rev-vdW-DF2 gives SH substituting for Se in freestanding monolayer 2H-WSe2 (remark: not checked against measurements) a formation energy when neutral (from α-S, H2 gas and solid Se) of 0.91 eV.